First-principles data

## amorphous SiO2 of ordinary density, built by bond switching, one Cl2 molecule
r²SCAN+rVV10 results
remark: not checked against measurements; the glass is a bond-switching model
solution energy at the lowest site (from the free gas, negative if bound, median over 5 cells): -0.50 eV
solution energy at the lowest site with zero-point energy (from the free gas, negative if bound, median over 5 cells): -0.47 eV

## Si-I, O_i–F_i center, net magnetization 1 μB (q = 0), 0 μB (q = -1), metastable geometry for q = -1
DD-r²SCAN results
remark: one charge is never the lowest (negative U); one charge would lose its carrier to a band
mass-weighted displacement ΔQ between the charge states (0/-1): 1.51 amu^½ Å
largest displacement of an atom between the charge states (0/-1): 0.26 Å

## gas-phase reaction SiH3N(CH3)2 + PH3 → PH2SiH3 + HN(CH3)2
ωB97X-D3(BJ) results
Si-P distance (new bond in the first product): 2.24 Å
Si-P Mayer bond order (new bond in the first product): 1.06
Hirshfeld charge on the Si in the first product: 0.25 e
H-N distance (new bond in the second product): 1.01 Å
H-N Mayer bond order (new bond in the second product): 0.98

## monoclinic ZrO2 (P21/c), Pb on Zr's site, charge -1, spin 1/2, about C1 symmetry, nucleus: O with 3 Zr at 2.10 to 2.22 Å and 1 Pb at 2.43 Å, 2.43 Å from the atom with the most spin
PBEsol on HSE06 geometries results
remark: this charge is never the stable one
isotropic ¹⁷O hyperfine coupling a: -29.9 MHz
axial ¹⁷O hyperfine coupling b (A∥ = a + 2b): -7.12 MHz
quadrupole coupling eQVzz/h of ¹⁷O: -1.48 MHz
net spin on the atom (in its Voronoi cell): 0.054 electrons

## reaction SiHCl3* → SiCl3* + H* on Si-terminated NiSi2(111) precovered with 1.7 PF3 per nm², lateral cell area: 1.15 nm²
optB88-vdW//rev-vdW-DF2 results
remark: the same calculation in rev-vdW-DF2 missed its lab check on clean surfaces' barriers
activation barrier from the adsorbed reactant: 0.44 eV
energy of the transition state relative to the gas-phase reactant: -0.15 eV
energy of the transition state less that on the clean surface, both relative to the gas: -0.20 eV

## hydroxyl-covered m-HfO2(-111) with terminal OH at 2.3/nm², bridging OH at 2.3/nm² and H2O at 2.3/nm², O atom (bonded to O and 2 Hf of the surface) of adsorbed atomic O, adsorption density 0.76 nm⁻²
r²SCAN on r²SCAN+rVV10 geometries results
Bader charge of O (ground state): -0.62 e

## Si2N2O, silicon recoil atom, sinoite-type, a > b > c, 3 N + 1 O coordinated site, 200 atoms, T = 0 K, PKA direction [0.15 0.22 -1], 48° off the closest bond, passing 0.8 Å from the N atom 3.1 Å ahead, one run with a 61.6 eV recoil
RPBE on r²SCAN geometries results
remark: not checked against measurements
potential energy over the perfect crystal's (at the trajectory's highest frame): 45.18 eV

## cubic AlAs, Si diffusing interstitially, path: the lowest for long-range travel, charge +2
r²SCAN results
remark: not checked against measurements
lowest principal value of the saddle's elastic dipole less the ground state's orientation average (positive if it expands the crystal): 1.6 eV
middle principal value of the saddle's elastic dipole less the ground state's orientation average (positive if it expands the crystal): 4.3 eV
highest principal value of the saddle's elastic dipole less the ground state's orientation average (positive if it expands the crystal): 4.3 eV

## gaseous MoBr(CO)3, name: bromotricarbonylmolybdenum
binary-encounter-Bethe (BEB) theory on G0W0 levels//ωB97X-D3(BJ) results
remark: not checked against measurements
total electron-impact ionization cross section at 10 eV: 0.367 Å²
total electron-impact ionization cross section at 12 eV: 1.39 Å²
total electron-impact ionization cross section at 15 eV: 3.41 Å²
total electron-impact ionization cross section at 20 eV: 7.14 Å²
total electron-impact ionization cross section at 30 eV: 12.8 Å²
total electron-impact ionization cross section at 50 eV: 17.3 Å²

## amorphous InGaZnO4 with a low mass density of 5.53 g cm⁻³, O vacancy with one H 2.4 Å away (charge 0; as H on metal; the missing O was bonded to 2 In and 1 Zn; the metals nearest to the vacant site are In at 1.9 Å, In at 2.3 Å, Zn at 2.4 Å, In at 3.2 Å and Zn at 3.3 Å)
HSE06 results
remark: not checked against measurements; a learned potential made the glass
energy relative to the mean of the two neighbouring charge states (positive if this form is never stable): 0.51 eV

## diamond-cubic Ge (Fd-3m, #227), V_Ge–C_Ge center, at the measured lattice, charge -3, spin 1/2, about Cs symmetry, nucleus: Ge with 3 Ge at 2.50 to 2.51 Å, 4.12 Å from the atom with the most spin, mean of 2 alike
r²SCAN on HSE06 geometries results
net spin on the atom (in its Voronoi cell): 0.009 electrons

## cassiterite (SnO2), C_O, charge +3, spin 1/2, about C1 symmetry, nucleus: Sn with 6 O at 1.98 to 2.29 Å, 3.16 Å from the atom with the most spin
PBEsol on HSE06 geometries results
remark: this charge is never the stable one; a lower, rearranged state exists; the isotropic part lacks core polarization
isotropic ¹¹⁹Sn hyperfine coupling a: -95.2 MHz
axial ¹¹⁹Sn hyperfine coupling b (A∥ = a + 2b): -6.88 MHz

## α-quartz GeO2 (P3121), F on O's site next to Y on Ge's site, charge -1, spin 1/2, about C1 symmetry, nucleus: Ge with 3 O at 1.77 to 1.79 Å, with the most spin
r²SCAN on HSE06 geometries results
remark: this charge is never the stable one; the isotropic part lacks core polarization
isotropic ⁷³Ge hyperfine coupling a: -625 MHz
axial ⁷³Ge hyperfine coupling b (A∥ = a + 2b): -16.7 MHz

## HfZrO4 (Pc, #7), Sr_Hf–Sr_Hf center, polar orthorhombic phase, Hf and Zr in alternate (001) planes, charge -1, spin 1/2, about C1 symmetry, nucleus: Zr with 7 O at 2.02 to 2.29 Å, 3.99 Å from the atom with the most spin
HSE06 results
remark: this charge is never the stable one
net f spin on the atom (in its PAW sphere): 0.001 electrons

## RuTi (Pm-3m, #221), vacancy-mediated Ta diffusion, substitutional on the Ti site, paired with a Ti vacancy, chemical potentials limited by the elemental phases or spontaneous vacancy formation, competing compounds neglected
RPBE on r²SCAN geometries results
remark: the same calculation in r2SCAN missed its lab check; diffusion in real samples may be far faster
activation energy of diffusion with equilibrium vacancies (Ru-rich): 4.93 eV
activation energy of diffusion with equilibrium vacancies (Ti-rich): 6.41 eV

## amorphous ZrF4, reaction ZrH* + F* + SiH4(g) → ZrH2* + SiH3F(g) at a top Zr atom (originally bonded to 6 F), 1.39 nm² cell
HSE06-D3(BJ)//r²SCAN+rVV10 results
remark: not checked against measurements; one site of one small amorphous model
reaction energy of the ligand's uptake: 0.94 eV